First-principles data

Task: estimate the r2SCAN result for CsAgF6 in P4_2/mcm.
Answer: E_form -1.51 eV atom⁻¹

Task: estimate the r2SCAN result for SrSnO in P2_1/m.
Answer: E_form -1.90 eV atom⁻¹

Q: What does r²SCANh give for Ca4VO5 in R-3m?
A: The E_form is -3.06 eV atom⁻¹.

Task: estimate the r2SCAN result for PrMn2Si2 in I4/mmm.
Answer: E_form -0.61 eV atom⁻¹

Task: estimate the r2SCAN result for MgInSi in Cmcm.
Answer: E_form 0.07 eV atom⁻¹

Experiment gives TeO2 (P41212) a formation enthalpy of -77.3 kcal/mol (298 K).
Q: What does r²SCAN+rVV10 give for TeO2 in P4_2/mnm?
A: The E_form is -0.79 eV atom⁻¹.

Q: What does r²SCAN+rVV10 give for Zr2CO6 in P-1?
A: The E_form is -2.95 eV atom⁻¹.

Task: estimate the r2SCAN result for CaCuZnMnSe4 in P4/nmm.
Answer: E_form -0.88 eV atom⁻¹

Q: What does r2SCAN give for CoPd4Zn3 in I4/mmm?
A: The E_form is -0.44 eV atom⁻¹.

Q: What does r²SCAN+U+rVV10 give for FeSeF7 in C2/c?
A: The E_form is -2.08 eV atom⁻¹.

Q: What does r2SCAN give for YIn4N5 in P6_3mc?
A: The E_form is -0.41 eV atom⁻¹.

Task: estimate the HSE06 result for Li3MgNi3RuO8 in P2.
Answer: E_form -1.74 eV atom⁻¹

Task: estimate the optB86b-vdW result for SrB2O3(OH)2 in P21/c.
Answer: E_form -2.31 eV atom⁻¹

Q: What does r²SCAN+rVV10 give for RuSbTe4 in Pm?
A: The E_form is -0.21 eV atom⁻¹.

Q: What does r2SCAN give for Cr2Mn3H5 in P4/m?
A: The E_form is -0.01 eV atom⁻¹.

Q: What does r2SCAN give for CsGe in P-43n?
A: The E_form is -0.32 eV atom⁻¹.

Q: What does r2SCAN give for Os2FeGe in Fm-3m?
A: The E_form is 0.14 eV atom⁻¹.

Q: What does r²SCAN+rVV10 give for GaGeO2 in C2/m (NSP calculation)?
A: The E_form is -1.48 eV atom⁻¹.

Task: estimate the r²SCAN+rVV10 result for Ca3Y2Bi3 in P6_3/mcm.
Answer: E_form -0.91 eV atom⁻¹

Task: estimate the r2SCAN result for K3Ga3As4 in Pnna (NSP calculation).
Answer: E_form -0.55 eV atom⁻¹

Q: What does r²SCAN+rVV10 give for Cs10CrO5(N3)5F in P1?
A: The E_form is -0.92 eV atom⁻¹.

Task: estimate the r²SCAN+rVV10 result for IrPtSnSiSb in P2_1.
Answer: E_form -0.54 eV atom⁻¹

Task: estimate the r2SCAN result for InGeSi in Cmcm.
Answer: E_form 0.03 eV atom⁻¹

Task: estimate the r²SCAN+U result for CoPd2ZrO6 in P1.
Answer: E_form -1.69 eV atom⁻¹